Simulation summary

## near-interfacial C DB (three back bonds to Si) with added H in model 4 of a stack of SiO2 on {0001}-oriented 4H-SiC, 0.9 Å into the 4H-SiC from interface 2, the C face, (000-1), of 4H-SiC against SiO2
r2SCAN meta-GGA results
remark: one site in one model; a lower structure may be missing; the same calculation in HSE06 missed its lab check
binding energy Eb referenced to an isolated H atom, positive for a bound state, with the defect charge unchanged at 0: 4.32 eV
H binding energy Eb (vs. free atom, positive = bound, EF at the 4H-SiC VBM): 4.32 eV
binding energy with respect to free atomic hydrogen for a mid-gap Fermi level in 4H-SiC (positive means favourable): 4.32 eV
binding energy relative to an isolated H atom with the Fermi level at the conduction band minimum of 4H-SiC (positive = bound): 3.04 eV

## near-interface N_O plus H in an a-HfO2/a-In2O3 stack, 0.6 Å into the amorphous In2O3 from interface 1
r2SCAN meta-GGA results
remark: one site in one model; includes a wider rearrangement of the stack; not checked against measurements
binding energy Eb referenced to an isolated H atom, positive for a bound state, with the defect charge unchanged at +2: 3.47 eV

## an O vacancy with added H near the interface of amorphous La2O3 on amorphous SiO2, 1.6 Å into the amorphous SiO2 from interface 1
HISS results
remark: one site in one model; not checked against measurements
binding energy Eb referenced to an isolated H atom, positive for a bound state, with the defect charge unchanged at 0: 1.28 eV
energy required to remove the H atom to a free atom, with the Fermi level at the CBM of amorphous La2O3: 3.29 eV

## amorphous Al2O3/bixbyite In2O3(001) heterostructure containing a near-interface C_O center with extra H, 0.4 Å into the amorphous Al2O3 from interface 1
r2SCAN meta-GGA results
remark: one site in one model; the defect moves or rebonds away from this site; the passivant doesn't stay bonded at the defect; includes a wider rearrangement of the stack; an unsure charge correction; its depth differs with its charge; not checked against measurements
binding energy Eb referenced to an isolated H atom, positive for a bound state, with the defect charge unchanged at +6: 3.29 eV

## an O vacancy with added H near the interface of SiO2 on Si(001), 0.5 Å into the amorphous SiO2 from interface 1
HSE06 hybrid DFT results
remark: one site in one model; not checked against measurements
binding energy Eb referenced to an isolated H atom, positive for a bound state, with the defect charge unchanged at +1: 4.36 eV
binding energy Eb referenced to an isolated H atom, positive for a bound state, with the defect charge unchanged at 0: 1.12 eV
H detachment energy to a free atom (electron chemical potential at the Si valence band top, positive if bound): 2.08 eV
binding energy relative to an isolated H atom with the Fermi level at Si midgap (positive = bound): 1.52 eV
binding energy Eb with respect to a free H atom (EF at the Si CBM, Eb > 0 if bound): 1.25 eV

## H-containing Si vacancy near the interface of Si3N4 on (001) Si, 3.8 Å into the Si from interface 1
HISS results
remark: one site in one model; the defect moves or rebonds away from this site; includes a wider rearrangement of the stack; not checked against measurements
binding energy Eb referenced to an isolated H atom, positive for a bound state, with the defect charge unchanged at -2: 2.22 eV

## O vacancy plus H close to the interface between monoclinic-phase HfO2(001) and amorphous SiO2, 2.5 Å into the monoclinic HfO2 from interface 1
r2SCAN meta-GGA results
remark: one site in one model; includes a wider rearrangement of the stack; not checked against measurements
binding energy Eb referenced to an isolated H atom, positive for a bound state, with the defect charge unchanged at -1: 3.13 eV
binding energy (positive if bound) relative to a free H atom (Fermi level at the CBM of monoclinic HfO2): 3.13 eV

## Hf on Ga's site with added H near the interface of amorphous Al2O3 on β-Ga2O3(-201), 2.3 Å into the β-Ga2O3 from interface 1
r2SCAN meta-GGA results
remark: one site in one model; its depth differs with its charge; not checked against measurements
binding energy (positive if bound) relative to a free H atom (Fermi level at the VBM of β-Ga2O3): 4.39 eV
binding energy (positive if bound) relative to a free H atom (Fermi level at mid-gap of β-Ga2O3): 2.88 eV
binding energy (positive if bound) relative to a free H atom (Fermi level at the CBM of β-Ga2O3): 1.37 eV

## Fe on Ga's site with added H near the interface of SiO2 on the polar faces of GaN, 3.2 Å into the GaN from interface 1, the Ga face, (0001), of GaN against SiO2
HSE06 hybrid DFT results
remark: one site in one model; its depth differs with its charge; not checked against measurements
binding energy Eb referenced to an isolated H atom, positive for a bound state, with the defect charge unchanged at +1: 3.69 eV
binding energy Eb referenced to an isolated H atom, positive for a bound state, with the defect charge unchanged at 0: 2.49 eV
binding energy Eb referenced to an isolated H atom, positive for a bound state, with the defect charge unchanged at -1: 1.62 eV
binding energy of H in the p-type limit (EF at the GaN VBM, free-atom reference, positive if bound): 3.58 eV
binding energy relative to an isolated H atom with the Fermi level at midgap of GaN (positive = bound): 2.49 eV
energy gain on capture of a neutral H atom from vacuum (Fermi level at the GaN conduction-band minimum, positive if exothermic): 1.70 eV

## nitrogen vacancy with an added hydrogen atom near the interface of Al2O3 deposited on GaN(0001), 1.5 Å into the GaN from interface 1, the Ga face, (0001), of GaN against Al2O3
r2SCAN meta-GGA results
remark: one site in one model; includes a wider rearrangement of the stack; its depth differs with its charge; not checked against measurements
binding energy Eb referenced to an isolated H atom, positive for a bound state, with the defect charge unchanged at 0: 2.59 eV
binding energy Eb referenced to an isolated H atom, positive for a bound state, with the defect charge unchanged at -1: 1.89 eV
binding energy Eb referenced to an isolated H atom, positive for a bound state, with the defect charge unchanged at -2: 2.47 eV

## Si on N's site with added H near the interface of Si3N4 on the polar faces of GaN, 3.9 Å into the GaN from interface 1, the Ga face, (0001), of GaN against Si3N4
HSE06 hybrid DFT results
remark: one site in one model; includes a wider rearrangement of the stack; its depth differs with its charge; not checked against measurements
binding energy Eb referenced to an isolated H atom, positive for a bound state, with the defect charge unchanged at +3: 1.47 eV
binding energy Eb referenced to an isolated H atom, positive for a bound state, with the defect charge unchanged at +2: 2.10 eV
binding energy Eb referenced to an isolated H atom, positive for a bound state, with the defect charge unchanged at +1: 2.35 eV
binding energy Eb referenced to an isolated H atom, positive for a bound state, with the defect charge unchanged at 0: 2.42 eV
binding energy of H in the p-type limit (EF at the GaN VBM, free-atom reference, positive if bound): 2.99 eV
binding energy relative to an isolated H atom with the Fermi level at midgap of GaN (positive = bound): 1.47 eV

## an O vacancy with added H near the interface of amorphous Al2O3 on amorphous SiO2, 2.6 Å into the amorphous Al2O3 from interface 1
HSE06 hybrid DFT results
remark: one site in one model; includes a wider rearrangement of the stack; not checked against measurements
binding energy Eb referenced to an isolated H atom, positive for a bound state, with the defect charge unchanged at 0: 2.48 eV

## H-decorated O vacancy near the interface of amorphous SiO2 on amorphous InGaZnO4, 5.6 Å into the amorphous SiO2 from interface 1
HISS results
remark: one site in one model; a lower state of another sort isn't counted; not checked against measurements
energy required to remove the H atom to a free atom, with the Fermi level at the CBM of amorphous InGaZnO4: 3.92 eV

## a Si vacancy with added H near the interface of HfO2/SiO2 on Si(001), 3.0 Å into the Si from interface 1, the upper (001) face of Si against SiO2
r2SCAN meta-GGA results
remark: one site in one model; a nearby site is lower; a lower state of another sort isn't counted; not checked against measurements
binding energy Eb referenced to an isolated H atom, positive for a bound state, with the defect charge unchanged at +1: 3.32 eV
binding energy Eb referenced to an isolated H atom, positive for a bound state, with the defect charge unchanged at 0: 3.35 eV
binding energy Eb referenced to an isolated H atom, positive for a bound state, with the defect charge unchanged at -1: 3.17 eV
H detachment energy to a free atom (electron chemical potential at the Si valence band top, positive if bound): 3.32 eV
binding energy relative to an isolated H atom with the Fermi level at Si midgap (positive = bound): 3.32 eV

## oxygen dangling bond (two hafnium neighbors) with added hydrogen close to the interface of amorphous HfO2 on single-layer WS2, 1.4 Å into the amorphous HfO2 from interface 2
r2SCAN+rVV10 results
remark: one site in one model; a lower structure may be missing; not checked against measurements
binding energy Eb referenced to an isolated H atom, positive for a bound state, with the defect charge unchanged at 0: 5.26 eV
binding energy (positive if bound) relative to a free H atom, Fermi level at the VBM of monolayer WS2: 4.96 eV
Eb (>0 bound, free H atom reference) at midgap EF in ML WS2: 4.10 eV
ΔEb (positive if bound) vs. a free H atom, EF = Ec of monolayer WS2: 3.25 eV

## indium dangling bond with two P neighbours and one O neighbour plus an added H atom, near an Al2O3/InP(001) (In-terminated) interface, 0.3 Å into the InP from interface 2, the lower cation-terminated (001) face of InP against Al2O3
HISS results
remark: one site in one model; a lower structure may be missing; a form with H as a separate proton is probably lower; not checked against measurements
binding energy Eb referenced to an isolated H atom, positive for a bound state, with the defect charge unchanged at 0: 2.77 eV